DFT results

Sc4SiTe3 [I4/mmm]
functional: r2SCAN
permittivity at 633 nm (ε1): 6.4
permittivity at 633 nm (ε2): 9.7

CaPt2Al2 intermetallic [P4/nmm]
functional: r2SCAN
permittivity at 633 nm (ε1): -14
permittivity at 633 nm (ε2): 15

Mg5Al intermetallic [P-62m]
functional: r2SCAN
permittivity at 633 nm (ε1): -34
permittivity at 633 nm (ε2): 13

Mg3Ag3Sn intermetallic [P6_3/m]
functional: r2SCAN
permittivity at 633 nm (ε1): -21
permittivity at 633 nm (ε2): 26